formula	case	theory	remark	Eb/n relative to isolated gas-phase atoms (positive = bound) [eV]
3-atom Mn cluster on clean Si(100), p(2×2) asymmetric-dimer reconstruction	most stable cluster geometry obtained, surface reaction not included	rev-vdW-DF2	the same calculation in r2SCAN+rVV10 missed its lab check; an atom lies within the surface; the flat form isn't level	2.98